compound & symmetry & system & theory & result \\
\hline
Pb2STe & P3m1 & (11-20) surface, 6.5 Å film & PBEsol & surface energy γ 0.46 J/m² \\
Fe2CoPd & Cmcm & - & optB88-vdW & net magnetization 1.84 μB per atom \\
hexagonal hafnium germanide Hf$_5$Ge$_3$ & #193 & substitutional Al impurity at the Ge site (Al$_{Ge}$), 8.33% Al & LAK & DOS near E$_F$ (about ±0.4 eV) 0.463 states/eV per atom \\
orthorhombic cobalt nickel silicide Co$_2$Ni$_3$Si$_{10}$ & #71 & - & SCAN & DOS near E$_F$ (about ±0.4 eV) 0.150 states/eV per atom \\